Formula  Case  Functional  Remark  Result
methylated a-SiO<sub>2</sub> representing SiOCH, with surface densities of 2.8 nm⁻² for Si-CH<sub>3</sub> and 1.4 nm⁻² for OH  reaction MeSO3H → O3SMe* + H* (by O-H scission, opening one of the surface's Si-O bonds; MeSO3H = methanesulfonic acid), 1.45 nm² supercell  r2SCAN+rVV10  this method missed its lab check on barriers; one patch of a glass that a learned potential made; the slab may have a lower form  activation energy from the adsorbed state 1.46 eV; transition-state level, with the zero of energy at the separated reactants 0.49 eV
otherwise unpassivated Si(001)-(2×1)  reaction SiH3* → SiH2* + H* (decomposition of an adsorbed fragment; the group's H moves to a surface Si atom that is three or more bonds from its site, and its Si atom bonds to a surface Si atom that is two bonds from its site) at the two atoms of one dimer (Si-SiH3 and Si-H), 2.36 nm² surface cell  rev-vdW-DF2//r2SCAN+rVV10  r2SCAN+rVV10 missed its lab check on barriers; a bare dimer is flat rather than buckled in some state; a spin crossing wasn't calculated  activation barrier 1.07 eV; reverse barrier 1.42 eV